Computed values

Compound, Method, Remark, Result
hexagonal HfB2(0001) on trigonal BaMg2Bi2(0001), r2SCAN+rVV10, this method failed a lab check: work of separation, work of interfacial separation 1.97 J m⁻²
Na(110) on W2C(101) (ζ-Fe2N structure), r2SCAN+rVV10, -, work of separation (WoS) 1.61 J m⁻²; work of adhesion (capped at twice the metal surface energy) 0.53 J m⁻²; Young contact angle θ_Y 0 °; interfacial distance 1.93 Å
Mg(0001) coating on N-terminated Ti3AlN(111) (antiperovskite structure), r2SCAN+rVV10, -, work of separation (WoS) 1.97 J m⁻²; work of adhesion (capped at twice the metal surface energy) 1.33 J m⁻²; Young contact angle θ_Y 0 °; interfacial distance 1.38 Å
tetragonal WO3(001) on tetragonal Cu2ZnGeS4(001), r2SCAN+rVV10, -, work of interfacial separation 0.48 J m⁻²; shortest nearest-neighbor distance across the interface 1.97 Å; dipole-induced potential shift at the interface 1.79 eV
Fm-3m Rb2O(110) on F-43m GaP(110), r2SCAN+rVV10, -, work of interfacial separation 0.93 J m⁻²; shortest nearest-neighbor distance across the interface 1.79 Å; dipole-induced potential shift at the interface -1.95 eV
rutile IrO2(110) on vacancy-ordered double perovskite Cs2ZrCl6(100), r2SCAN+rVV10, this method failed a lab check: work of separation, work of interfacial separation 0.54 J m⁻²
Ta(110) coating on Hf-terminated SrHfO3(010) (orthorhombic perovskite structure), r2SCAN+rVV10, this method failed a lab check: a work of adhesion's change between two substrates, work of separation (WoS) 1.93 J m⁻²; work of adhesion (capped at twice the metal surface energy) 1.93 J m⁻²; Young contact angle θ_Y 109 °
Al(111) coating on LiCl(001) (rock salt structure), r2SCAN+rVV10, this method failed a lab check: a work of adhesion's change between two substrates, work of separation (WoS) 0.26 J m⁻²; work of adhesion (capped at twice the metal surface energy) 0.26 J m⁻²; Young contact angle θ_Y 138 °
Pmc21 AlGaN2(100) [wurtzite (11-20)] on P63/mmc CuAlO2(11-20), r2SCAN+rVV10, -, work of interfacial separation 2.15 J m⁻²; shortest nearest-neighbor distance across the interface 1.86 Å; dipole-induced potential shift at the interface 0.54 eV
hexagonal La(0001) on cubic CoSi2(111), r2SCAN+rVV10, -, work of interfacial separation 3.76 J m⁻²; shortest nearest-neighbor distance across the interface 2.97 Å; contact potential difference Φ(film) − Φ(substrate) -1.84 eV
cubic TaIr3(111) on rhombohedral Al2O3(0001), r2SCAN+rVV10, this method failed a lab check: work of separation, work of interfacial separation 1.97 J m⁻²
perovskite NdScO3(101) on tetragonal BaZrN2(001), r2SCAN+rVV10, -, work of interfacial separation 2.46 J m⁻²; shortest nearest-neighbor distance across the interface 2.16 Å; dipole-induced potential shift at the interface 1.24 eV